Q: What does LAK on r²SCAN geometries give for an O atom (bonded to 2 In and 1 Ga; 3.22 Å from the defect) at an O vacancy (charge 0; the missing O was bonded to 2 In and 1 Zn; nearest metals Zn at 1.6 Å, In at 1.9 Å, In at 1.9 Å, Ga at 3.3 Å and Zn at 3.6 Å) in amorphous InGaZnO4 (cooled at 3 K/ps) (remark: such values missed their lab check; a learned potential made the glass)?
A: The ¹⁷O quadrupolar coupling constant C_Q is 5.30 MHz.

Q: What does r2SCAN meta-GGA give for an O atom (bonded to 2 In and 1 Ga; 2.77 Å from the defect) at interstitial H (charge -1; as H on metal; nearest metals Ga at 1.6 Å, Ga at 2.5 Å, Ga at 2.5 Å, In at 2.9 Å and Ga at 3.2 Å) in In-Ga-O in the amorphous phase (In:Ga at. ratio 1:1) (remark: such values missed their lab check; a learned potential made the glass; usually not the lowest form at this charge)?
A: The ¹⁷O quadrupolar coupling constant C_Q is 5.56 MHz and the electric field gradient asymmetry parameter is 0.36.

Q: What does LAK on r²SCAN geometries give for an O atom (bonded to 2 In and 1 Zn at 1.94 to 2.10 Å) in amorphous In-Ga-Zn oxide (In:Ga:Zn = 5:1:3) (defect-free, quenched sample 4) (remark: such values missed their lab check; a learned potential made the glass)?
A: The ¹⁷O quadrupolar coupling constant C_Q is 3.75 MHz.

Q: What does r²SCAN with semicore states give for an O atom (bonded to 2 In and 2 Zn at 1.97 to 2.24 Å) in In-Ga-Zn oxide (amorphous, 5:1:6 metal atomic ratio) (defect-free, melt-quenched sample 3) (remark: such values missed their lab check; a learned potential made the glass; the sign means little, as η is near 1)?
A: The ¹⁷O quadrupolar coupling constant C_Q is -2.12 MHz.

Q: What does HSE06 on r²SCAN geometries give for an O atom (bonded to 2 Ga and 1 Zn; 2.66 Å from the defect) at interstitial H (charge -1; as H on metal; nearest metals Ga at 1.5 Å, Zn at 1.7 Å, Ga at 2.9 Å, Ga at 3.3 Å and Ga at 3.4 Å) in In-Ga-Zn oxide (amorphous, 1:4:1 metal atomic ratio) (remark: such values missed their lab check; a learned potential made the glass; usually not the lowest form at this charge)?
A: The ¹⁷O quadrupolar coupling constant C_Q is 4.79 MHz.

Q: What does HSE06 on r²SCAN geometries give for an O atom (bonded to 3 Ga; 2.83 Å from the defect) at interstitial H (charge +1; as a hydroxyl; nearest metals Ga at 2.5 Å, Ga at 2.6 Å, Ga at 2.9 Å, Ga at 3.0 Å and Ga at 3.3 Å) in amorphous Ga2O3 (remark: such values missed their lab check; a learned potential made the glass)?
A: The ¹⁷O quadrupolar coupling constant C_Q is 5.33 MHz.

Q: What does HSE06 on r²SCAN geometries give for an O atom (bonded to 2 In and 1 Ga; 3.00 Å from the defect) at an O vacancy (charge +2; the missing O was bonded to 3 In; nearest metals In at 1.9 Å, In at 2.2 Å, In at 2.6 Å, In at 3.5 Å and In at 3.7 Å) in amorphous In-Ga-Zn oxide (In:Ga:Zn = 10:1:1) (remark: such values missed their lab check; a learned potential made the glass; the structure isn't a minimum in HSE06; includes a lasting rearrangement of the glass)?
A: The ¹⁷O quadrupolar coupling constant C_Q is 6.23 MHz.

Task: estimate the r2SCAN meta-GGA result for an O atom (bonded to 1 In and 3 Zn; 2.09 Å from the defect) at interstitial H (charge -1; as H on metal; nearest metals Ga at 1.5 Å, In at 2.3 Å, Zn at 2.5 Å, Zn at 2.5 Å and Zn at 3.1 Å) in In-Ga-Zn oxide (amorphous, 1:1:4 metal atomic ratio) (remark: such values missed their lab check; a learned potential made the glass; usually not the lowest form at this charge; includes a lasting rearrangement of the glass; the sign means little, as η is near 1).
Answer: ¹⁷O quadrupolar coupling constant C_Q -2.41 MHz and electric field gradient asymmetry parameter 0.94